Computed values

Compound	Space group	System	Theory	Remark	Result
SrCu3Ga	I4mm	-	MACE-MPA-0 (machine-learned potential)	-	shear modulus (Hill average) 14.32 GPa; Young's modulus (Hill average) 39.45 GPa; elastic constant C11 92.39 GPa; elastic constant C12 19.86 GPa; elastic constant C13 47.66 GPa; elastic constant C33 66.17 GPa
orthorhombic ordered In0.75Al0.25P0.75As0.25	Amm2	(010) biaxial strain, ε = +1.2%	HSE06	-	computed band gap 1.38 eV
Hg2SSe	Pmc21	-	PBEsol	-	lowest optical phonon at the zone centre (negative if imaginary) 21.18 cm⁻¹; mean lattice thermal conductivity at 300 K 0.874 W/(m K); mean lattice thermal conductivity at 300 K with a single isotope of each element 0.877 W/(m K)
Na2CuAg3Cl6	C2	-	r²SCAN	-	mean electron mass 0.37 m_e
AgAl4	R-3m	-	PET-OMat-S (machine-learned potential)	-	energy of formation -0.02 eV/atom
rhombohedral intermetallic BaPt2Cd	R-3m	-	r²SCAN	without LO-TO splitting	top optical phonon 186 cm-1
BaAl2Se2Te2	Cccm	+2% uniaxial strain along [100]	PBEsol	-	volume 31.6 Å³/atom
tetragonal silver bismuth gallium selenide (Ag2BiGaSe4)	I-4	lattice parameters set to Ag2InGaSe4 values	PBEsol	-	computed band gap 1.00 eV
orthorhombic hafnium titanium nitride (HfTi2N2)	Immm	10 GPa	r²SCAN	-	density of states within about 0.2 eV of the Fermi level 0.386 states/eV per atom
NiCuGaAl	F-43m	-	PBEsol	-	volume 12.3 Å³/atom
trigonal C1 Ge6 Si1	P3m1	(0001) biaxial strain, ε = -1.5%	r²SCAN	-	lowest optical phonon at the zone centre (negative if imaginary) 56.07 cm⁻¹
SbTe2	C2/m	-	HSE12s	-	volume 32.3 Å³/atom